Simulation summary

With rev-vdW-DF2//r²SCAN+rVV10, we obtain for the reaction Ru(PhEt)(Et-chd) → Ru(PhEt)* + Et-chd (Ru(PhEt)(Et-chd) = (1-ethyl-1,4-cyclohexadiene)(ethylbenzene)ruthenium) at a full inhibitor layer of (dimethylamino)trimethylsilane (bound by SiMe3(NMe2) + H* → SiC3H9* + C2H7N; 2.8 per nm²), less one molecule per cell, on amorphous SiO$_{2}$ with 4.1×10¹⁴ OH/cm² (cell footprint 1.45 nm²) (remark: not checked against measurements; from a constrained structure, not a true saddle; one patch of a glass that a learned potential made; the constraint may raise the top; the slab has a lower form; the top is only rough) a transition-state energy (relative to the separated reactants) of 2.61 eV, an activation barrier (from the adsorbed state) of 3.39 eV and a shift of the transition-state energy by the inhibitor (inhibited less uninhibited surface, each at its best site) of 2.20 eV.